Computed values

Within r2SCAN, Sr$_3$Ag$_4$Ge$_4$ (Immm, No. 71) is found to have an absorptive part of the interband relative permittivity at 3 eV of 8.9 and an absorptive part of the interband relative permittivity at 5 eV of 6.5.
Chevrel LiMo$_6$S$_8$ was studied in r2SCAN, where its absorptive part of the interband relative permittivity at 3 eV equals 13 and its absorptive part of the interband relative permittivity at 5 eV equals 9.8.
Within r2SCAN, BaRhIn$_6$ (P4/mmm, No. 123) is found to have a real part of the dielectric constant at a wavelength of 633 nm of -3.3 and an ε$_2$ at 633 nm of 21.
Rb$_2$CuClF$_3$ (Aea2, No. 41) was studied in r2SCAN, where its J$_s$ equals 0.080 T.
KBO2 (R-3c) was studied in r2SCAN, where its ratio of bulk modulus to shear modulus equals 2.43, its v$_l$ equals 4.92 km s⁻¹, its sound velocity v$_T$ (shear mode) equals 2.54 km s⁻¹, its mean sound velocity v$_m$ equals 2.84 km s⁻¹, its θ$_D$ equals 350 K and its amorphous limit of the lattice thermal conductivity equals 0.95 W m-1 K-1.
SrPt$_2$InSn (P4/nmm, No. 129) was studied in r2SCAN, where its real part of the dielectric constant at a wavelength of 633 nm equals -6.1 and its ε$_2$ at 633 nm equals 9.6.
Within r2SCAN+rVV10, Sr$_3$CaSb$_2$ (Immm, No. 71) is found to have a density of states at the Fermi level with spin-orbit coupling of 0.21 per eV per atom.
Sr$_2$ScAlO$_5$ (Ima2, No. 46) was studied in r2SCAN, where its average volume of strontium atoms by Bader partitioning equals 16.7 Å3, its average volume of scandium atoms by Bader partitioning equals 8.1 Å3, its average volume of aluminum atoms by Bader partitioning equals 3.6 Å3 and its average volume of oxygen atoms by Bader partitioning equals 15.7 Å3.
Hf$_2$RhIr (Cmcm, No. 63) was studied in r2SCAN, where its absorptive part of the interband relative permittivity at 0.5 eV equals 40, its absorptive part of the interband relative permittivity at 0.75 eV equals 36, its absorptive part of the interband relative permittivity at 1 eV equals 37, its absorptive part of the interband relative permittivity at 1.25 eV equals 30, its absorptive part of the interband relative permittivity at 1.5 eV equals 26 and its absorptive part of the interband relative permittivity at 2 eV equals 19.
KV$_3$Si$_2$O$_9$ (P6$_3$/mmc, No. 194) was studied in r2SCAN+U, where its magnetic moment equals 0.00 μB per atom.
MnBO$_3$ (R$\bar{3}$, No. 148) was studied in r2SCAN+U shifted to the HSE06 gap, where its refractive index extrapolated to infinite wavelength equals 2.54, its ion-clamped dielectric constant equals 6.46, its real part of the complex refractive index at 589 nm equals 2.80, its long-wavelength refractive-index anisotropy equals 0.110, its 589 nm birefringence equals 0.738 and its direct-transition absorption onset at α = 1 × 10⁴ cm⁻¹ equals 1.80 eV.
CaAg$_2$CrF$_8$ (P2/m, No. 10) was studied in r2SCAN+U shifted to the HSE06 gap, where its computed absorption edge offset above E$_g$ equals 0.16 eV, its direct-transition absorption onset at α = 10 × 10⁴ cm⁻¹ equals 0.84 eV, its direct-transition absorption coefficient α(589 nm) equals 0.16 per μm and its maximum theoretical PV efficiency for a 0.5-micrometer-thick absorber (direct absorption only) equals 14.0 %.